Simulation summary

AlGaSe2 (Cm, no. 8) by rVV10 => calculated minimum direct band gap 0.864 eV
Y2AsSb (P63/mmc) by r2SCAN => lattice parameter along the a axis 4.236 Å, c-axis lattice parameter 14.18 Å, calculated density 5.644 g cm⁻³, mean nearest-neighbor separation 2.979 Å